First-principles data

Q: What does DFT (r2SCAN) give for Na₃PtH₄ (#63)?
A: The R at λ = 450 nm is 36 %, the R at λ = 550 nm is 37 %, the R at λ = 633 nm is 38 % and the R at λ = 650 nm is 39 %.